First-principles data

Ge1 Pt1 Zr1 in No. 216 was studied in mBJ, where its effective mass of electrons equals 1.19 m_0. zinc-blende SiGe (-1% (001) biaxial strain) was studied in GFN1-xTB (tight binding) (remark: doubtful: the gap is so narrow that the bands may be inverted), where its effective mass of electrons equals 0.30 m_0. Within DFT (PBEsol), Ga1 N2 Y1 in No. 115 is found to have an effective mass of electrons of 0.22 m_0. fluorite CaF2 was studied in PBE+D3(BJ), where its effective mass of electrons equals 0.56 m_0.